When NiPt₂Fe (P4/mmm) is calculated with TM (remark: doubtful: it includes the strain energy of another functional's geometry), the formation energy referenced to the Pm3̄m phases of Ni₃Fe and Pt₃Fe is -48.00 meV/atom.